DFT results

According to r2SCAN meta-GGA, W_Ni at the Σ5 (210)[001] STGB of CsCl-type NiAl (solute on the Ni site 2.7 Å away from the interface plane, boundary area of 0.73 nm² per solute atom) (remark: not checked against measurements) has a segregation energy from a substitutional site in bulk NiAl (negative if bound) of 0.01 eV.